Simulation summary

Task: estimate the r²SCAN-D4//ωB97X-D3(BJ) result for the gas-phase ion-pair formation e⁻ + InBr3(NHMe2) → InBr2(NHMe2)⁺ + Br⁻ + e⁻ (remark: not checked against measurements).
Answer: thermodynamic threshold (T = 0 K) 6.84 eV

Q: What does r²SCAN+rVV10 give for a single N₂ molecule on freestanding graphene with a pore formed by removing one six-carbon ring and substituting O for the 6 edge atoms (at the transition state for passing through)?
A: The center-of-mass height h_COM measured from the sheet midplane is 0.01 angstrom, the in-plane radial distance r of the center of mass from the defect center is 0.00 angstrom, the acute angle between the molecule's axis and the sheet's normal is 0 degrees, the charge carried by the molecule according to Bader partitioning is 0.00 e, the shortest N(molecule)–O(sheet) distance is 2.88 angstrom and the N-N bond length in the molecule is 1.097 Å.

Q: What does r²SCAN+rVV10 give for a free-standing (110) film of 8 cation layers cut from polar orthorhombic (Pca21) HfO2 (polar axis c, with 2 × (O replaced by 2 F) on each face per 36 Å² cell) (remark: not checked against measurements)?
A: The cation layer 1–2 spacing (surface layer = 1, avg. of both sides) is 1.627 angstrom, the cation layer 2–3 spacing (surface layer = 1, avg. of both sides) is 2.019 angstrom, the cation layer 3–4 spacing (surface layer = 1, avg. of both sides) is 1.605 angstrom and the cation layer 4–5 spacing (surface layer = 1, avg. of both sides) is 2.028 angstrom.

Task: estimate the DFT (r2SCAN) result for an O atom (bonded to 2 In and 1 Ga; to 3 In and 1 Ga without the defect; 2.78 Å from the defect) at interstitial H (charge +1; as a hydroxyl; nearest metals Ga at 2.4 Å, Ga at 2.6 Å, In at 2.7 Å, In at 2.8 Å and Ga at 2.9 Å) in amorphous InGaZnO₄ quenched at 270 K/ps (remark: such values missed their lab check; a learned potential made the glass).
Answer: ¹⁷O NMR quadrupolar coupling parameter C_Q 3.12 MHz and asymmetry parameter η of the electric field gradient tensor 0.19

Q: What does B2GP-PLYP-D3(BJ)//ωB97X-D3(BJ) give for the gas-phase dissociation AsCl2(SMe) → AsCl(SMe) + Cl (remark: not checked against measurements)?
A: The bond dissociation energy (BDE) at 0 K is 3.15 eV.

Task: estimate the PBEsol + defect scattering theory result for a vacancy on the Si sublattice in yttrium monosilicide (YSi) (space group Cmcm) (remark: not checked against measurements; it's magnetic in only some functionals).
Answer: direction-averaged residual resistivity per atomic percent in the dilute limit 64.6 μΩ cm per at.%

Q: What does rev-vdW-DF2//r²SCAN+rVV10 give for the etch step (*O)3ZrF + HCl(g) → (*O)2ZrClF···*OH (HCl adding across the Zr-O back bond; Zr in place of the reacting Si atom) on low-cristobalite SiO₂(101) carrying 4.9 single silanol (≡Si–OH) sites per nm² (1.63 nm² cell) (remark: r2SCAN+rVV10 missed its lab check on barriers)?
A: The relative TS energy (separated reactants = 0) is -0.20 eV and the back-reaction barrier is 0.38 eV.

Task: estimate the HSE06-D3(BJ)//r²SCAN+rVV10 result for the etch step (*Si)3Si• + SF6(g) → (*Si)3SiF + SF5(g) (the dangling bond taking F from SF6) on (111) surface of silicon with one F atop every top-layer Si atom (1.15 nm² cell) (remark: not checked against measurements).
Answer: initial-state adsorption energy E_ads (negative values indicate binding) -0.19 eV, reaction energy from the separated reactants to the separated products -1.23 eV, ΔE_rxn (separated reactants → adsorbed products, before desorption) -1.39 eV and desorption energy of the volatile product 0.16 eV